We ran HSE06 on Mo2O3 (space group Pbcn) (temperature: 300) and found that its share of the heat-carrying phonons' scattering that is by four-phonon collisions in HSE06 at 300 K is 2 % and its free path beyond which half of the heat is carried at 300 K by the Boltzmann equation in HSE06 is 27.9 nm.
We ran HSE06 on CuZnO₂ (space group P-4m2) (temperature: 300) and found that its share of the heat-carrying phonons' scattering that is by four-phonon collisions in HSE06 at 300 K is 8 % and its free path beyond which half of the heat is carried at 300 K by the Boltzmann equation in HSE06 is 90.3 nm.